a-SiO2 terminated by OH at an areal density of 4.1 nm⁻², band of the bend of OH bonded to Si (mixed with the Si-O stretch of OH bonded to Si; the highest in wavenumber of 3 such; one mode per cell) at the reacting site after the step O-H* + O-MoCl4* → (O)2MoCl3* + HCl (earlier: MoCl5 binds at O-H and loses Cl as HCl), in-plane cell area of 1.5 nm²; r²SCAN+rVV10 (remark: one small patch, and a learned potential made the glass; the product may have lower forms); relative contribution of the named vibration to the band: 50 %
Si(100)-(2×1), with one H on each dimer atom, band of the rock of CH3 bonded to C (mixed with the rock of CH2 bonded to two C; twist of CH2 bonded to two C; one mode per cell) at the reacting site after the step Si-H* + Ru(EtCp)(dmpd) → Si-Ru(EtCp)* + Hdmpd (dmpd = 2,4-dimethylpentadienyl), 1.2 nm² cell; r²SCAN+rVV10 (remark: the product may have lower forms); relative contribution of the named vibration to the band: 40 %